formula & space group & case & theory & remark & maximum zone-center phonon frequency (no LO-TO splitting) [cm^-1] \\
\hline
Nb3CrC4 & Pm-3m & -2% biaxial strain in the (001) plane & DFT (r2SCAN) & without LO-TO splitting & 665 \\
Zn3Au2Ni & P4/mmm, No. 123 & - & DFT (r2SCAN) & without LO-TO splitting & 214 \\